CaInRh2 (Fm-3m, #225) by r²SCAN → unscreened Drude plasma frequency ħω_p 5.01 eV, lowest volume plasmon energy Ep 12.17 eV, solar absorptance of an opaque sample 42 %, daylight transmission at 10 nm thickness 27 %, interband ε2 averaged over 800–2500 nm 27
GdIn2Rh (Cmcm, #63) by r²SCAN → average Gd Bader charge 1.49 e, average Rh Bader charge -1.30 e, average In Bader charge -0.09 e
Mo3Pd2Rh3 (Immm, #71) by r²SCAN → D(EF) 0.83 per eV per atom
BW2 (I4/mcm, #140) by r²SCAN → average W Bader charge 0.53 e, average B Bader charge -1.06 e
Na2Sc2NpS6 (C2/m) by r²SCAN → spacing between the uppermost valence band and the next one of like spin 0.00 eV
BaFeGe3 (I4mm, #107) by r²SCAN → minimum Fe–Ge interatomic distance 2.51 angstrom, minimum Ba–Ge interatomic distance 3.37 angstrom
NiRh3Se8 (C2/m, #12) by r2SCAN+rVV10 → interband ε2 averaged over 800–2500 nm 32
CGe2Ir2La2 (C2/m, #12), 193Ir Mössbauer effect by r²SCAN → iridium isomer shift referenced to metallic iridium 0.39 mm/s
AlLaRh (Pnma, #62) by r²SCAN → D(EF) 0.57 per eV per atom
O8P2SnSr (C2/c, #15) by r²SCAN → energy offset between the first and second valence bands 0.03 eV
Sc2I3Br (C2/m) by HSE → calculated band gap Eg 0.37 eV
Li2O6PoPt (Pnn2, #34) by r²SCAN → Pt 5d orbital occupancy per atom 7.5, occupied Pt 5d band center relative to the valence band maximum -3.95 eV, Po 6p orbital occupancy per atom 1.4, occupied Po 6p band center relative to the valence band maximum -5.47 eV, O 2p orbital occupancy per atom 5.0, occupied O 2p band center relative to the valence band maximum -3.20 eV